Simulation summary

According to r2SCAN, the (110) face of tetragonal Ti$_{5}$NbCo$_{4}$ in P4/mmm (4.2 Å slab) (remark: doubtful) has a density of states within about 0.2 eV of the Fermi level of 0.704 states/eV per atom, a spin polarisation near the Fermi level of 2.60 % and a largest spin moment on one atom of 1.092 μB.

At the HSE06 level, cubic YAgCuIn in F$\bar{4}$3m shows a density of states within about 0.2 eV of the Fermi level of 0.273 states/eV per atom and a mean Fermi velocity of 8.285 10⁵ m/s.

According to LDA, rhombohedral YSc$_{2}$Pd$_{4}$In in R$\bar{3}$m has a density of states within about 0.2 eV of the Fermi level of 0.576 states/eV per atom.

At the PBEsol level, the (010) surface of La3Rh2In3 in C2/m (9.6 Å film) shows a density of states within about 0.2 eV of the Fermi level of 0.865 states/eV per atom.

At the PBEsol level, the (110) surface of WFePt2 in P4/mmm (7.7 Å film) shows a density of states within about 0.2 eV of the Fermi level of 0.825 states/eV per atom, a spin polarisation near the Fermi level of -19.74 % and a largest spin moment on one atom of 3.085 μB.

At the HSE06 level, the (010) surface of VMo3 in Immm (10.9 Å film) shows a density of states within about 0.2 eV of the Fermi level of 0.606 states/eV per atom.

According to HSE06, the (100) face of tetragonal NiAg$_{2}$Zn$_{5}$ in I4/mmm (8.0 Å slab) (remark: doubtful) has a density of states within about 0.2 eV of the Fermi level of 0.235 states/eV per atom.

At the HSE06 level, the (110) face of monoclinic Nb$_{3}$W$_{4}$Mo$_{4}$ in C2/m (8.9 Å slab) shows a density of states within about 0.2 eV of the Fermi level of 0.578 states/eV per atom.